Simulation summary

At the PBEsol level, Si substituting for Ni at the coincidence interface of Pnma NiSi(010) with Ta-terminated WC-type TaN(0001) (1 antisite/1.42 nm², 5:19 surface-cell match, twist angle 7.4°, strain in TaN of 3.5% and -3%) (remark: the same calculation in r2SCAN missed its lab check; an idealized interface, with no sites tried inside the TaN; a lower, rearranged form on a fracture surface isn't counted; the conductor would break within itself first) shows a work-of-separation change per antisite atom, Rice–Wang, NiSi fracture surface (embrittling if negative) of -0.31 eV.

At the PBEsol level, Al substituting for Sc at the coincidence interface of Al3Sc(111) with Ru(0001) (one antisite atom per 0.87 nm², matched at 3:13 surface cells, rotated by 16.1°, Ru strained by 2.7% and 2.7%) (remark: the same calculation in r2SCAN missed its lab check; an idealized interface, with no sites tried inside the Ru; the conductor would break within itself first) shows a work-of-separation change per antisite atom, Rice–Wang, Al3Sc fracture surface (embrittling if negative) of 0.50 eV.

According to PBEsol, Sc substituting for Al at the coincidence interface of Al3Sc(111) with Si-terminated 3C-SiC(111) (1 antisite/1.16 nm², 4:13 surface-cell match, twist angle 13.9°, strain in SiC of 4.1% and 4.1%) (remark: the same calculation in r2SCAN missed its lab check; an idealized interface, with no sites tried inside the SiC; the conductor would break within itself first; includes a transfer of charge that parted faces wouldn't have) has a work-of-separation change per antisite atom, Rice–Wang, SiC fracture surface (embrittling if negative) of 0.63 eV.

At the RPBE level, Ir substituting for Al at the Σ3 (111)[1-10] symmetric tilt grain boundary in IrAl with the CsCl structure (1 antisite/0.62 nm²) (remark: not checked against measurements; the fracture surfaces are metastable) shows a segregation energy at the free surface minus that at the interface per antisite atom (both negative if bound), for the most stable site on either fracture surface of 0.20 eV.

At the RPBE+D4 level, Al substituting for Sc at the coincidence interface of Al3Sc(111) with two sheets of graphene (one antisite defect per 0.87 nm², 3:16 surface-cell match, 30° rotation, graphene strains of 1.8% and 1.8%) (remark: the same calculation in r2SCAN missed its lab check; an idealized interface, with no sites tried inside the graphene) shows a work-of-separation change per antisite atom, Rice–Wang, Al3Sc fracture surface (embrittling if negative) of 0.04 eV.

According to r2SCAN, Si substituting for Ti at the metastable form of the coincidence interface of C54 TiSi2(001) with N-terminated wurtzite AlN(000-1) (one antisite atom per 0.79 nm², matched at 4:9 surface cells, rotated by 0.1°, AlN strained by 2.5% and 1.9%, with a the shortest axis and c the longest) (remark: this method missed its lab check; an idealized interface, with no sites tried inside the AlN; the clean interface may be only metastable; the conductor would break within itself first) has a work-of-separation change per antisite atom, Rice–Wang, TiSi2 fracture surface (embrittling if negative) of -0.41 eV and a change in the ideal work of separation per unit area, antisite on the TiSi2 fracture surface of -0.08 J m⁻².

According to PBEsol, Sc substituting for Al at the coincidence interface of Al3Sc(111) with Ti-terminated TiN(111) (1 antisite/0.87 nm², 1:4 surface-cell match, twist angle 0°, strain in TiN of -3.4% and -3.4%) (remark: the same calculation in r2SCAN missed its lab check; an idealized interface, with no sites tried inside the TiN; the conductor would break within itself first) has a work-of-separation change per antisite atom, Rice–Wang, Al3Sc fracture surface (embrittling if negative) of -0.41 eV.

According to RPBE, Al_Ni at the Σ5 (210)[001] STGB of CsCl-type NiAl (1 antisite/0.73 nm²) (remark: not checked against measurements) has a segregation energy at the free surface minus that at the interface per antisite atom (both negative if bound), for the most stable site on either fracture surface of -0.84 eV.

At the PBEsol level, Sc substituting for Al at the metastable form of the coincidence interface of Al3Sc(111) with N-terminated wurtzite AlN(000-1) (1 antisite/1.16 nm², 4:13 surface-cell match, twist angle 13.9°, strain in AlN of 3.2% and 3.2%) (remark: the same calculation in r2SCAN missed its lab check; an idealized interface, with no sites tried inside the AlN; the clean interface may be only metastable; the fracture surfaces are metastable; a lower, rearranged form isn't counted; the conductor would break within itself first) shows a work-of-separation change per antisite atom, Rice–Wang, Al3Sc fracture surface (embrittling if negative) of 0.29 eV.

At the PBEsol level, Sc substituting for Al at the coincidence interface of Al3Sc(111) with N-terminated WC-type TaN(0001) (one antisite atom per 0.87 nm², matched at 1:4 surface cells, rotated by 0°, TaN strained by -1.6% and -1.6%) (remark: the same calculation in r2SCAN missed its lab check; an idealized interface, with no sites tried inside the TaN; the conductor would break within itself first; the fracture surfaces are metastable) shows a work-of-separation change per antisite atom, Rice–Wang, TaN fracture surface (embrittling if negative) of -2.66 eV.

According to PBEsol, Si replacing W at the (114)[1-10] STGB in C11b WSi2 (1 antisite/0.82 nm²) (remark: not checked against measurements) has a segregation energy at the free surface minus that at the interface per antisite atom (both negative if bound), for the most stable site on either fracture surface of -2.13 eV.

At the PBEsol level, Ti substituting for Si at the coincidence interface of C54 TiSi2(001) with Ta-terminated WC-type TaN(0001) (1.38 nm² per antisite atom, 7:19 coincidence of surface unit cells, 4.2° in-plane rotation, strain in TaN of -1.2% and -1.8%, a-axis shortest and c-axis longest) (remark: the same calculation in r2SCAN missed its lab check; an idealized interface, with no sites tried inside the TaN; the conductor would break within itself first) shows a work-of-separation change per antisite atom, Rice–Wang, TiSi2 fracture surface (embrittling if negative) of -0.74 eV.